compound	functional	ΔE vs. initial structure [eV]
Si: the Si(001) surface with 2 N and 2 H added, structure 09396e	PBEsol	-1.66